DFT results

DFT-HSE06 gives a Zr atom (bonded to 6 O at 2.03 to 2.23 Å; 2.5 Å from the defect's centre; 1.0 Å into the orthorhombic Hf0.5Zr0.5O2 from the interface) at an O vacancy (charge 0; 0.3 Å into the orthorhombic Hf0.5Zr0.5O2 from the interface) in a stack of amorphous SiO₂ with an orthorhombic Hf₀.₅Zr₀.₅O₂(100) overlayer (remark: one small model of the interface; the alloy is an ordered stand-in) a q_IAO(Zr) in the ground state of 1.61 e.